Simulation summary

[r2SCAN] orthorhombic B2O5Si (P212121, #19) (remark: with a line 95% as strong at 1020 cm⁻¹): strongest IR peak position = 840 cm⁻¹
[r2SCAN] cubic Ba2CeO6Pt (Fm-3m, #225): strongest IR peak position = 546 cm⁻¹, IR intensity of the strongest mode = 8239 km/mol per formula unit, volume-normalised total infrared band strength = 73.83 km/mol per Å³, strongest IR peak intensity normalized to the sum of all IR intensities = 74 %, maximum zone-center phonon frequency without the nonanalytic correction = 722 cm⁻¹
[r2SCAN+rVV10] trigonal Bi3K2Na6Rb (P-3m1, #164): strongest IR peak position = 82 cm⁻¹, IR intensity of the strongest mode = 603 km/mol per formula unit, volume-normalised total infrared band strength = 3.71 km/mol per Å³, strongest IR peak intensity normalized to the sum of all IR intensities = 45 %, maximum zone-center phonon frequency without the nonanalytic correction = 172 cm⁻¹
[r2SCAN+U] NiAs2O6 (P-31m): strongest IR peak position = 556 cm⁻¹, IR intensity of the strongest mode = 2814 km/mol per formula unit, volume-normalised total infrared band strength = 68.28 km/mol per Å³, strongest IR peak intensity normalized to the sum of all IR intensities = 47 %, maximum zone-center phonon frequency without the nonanalytic correction = 751 cm⁻¹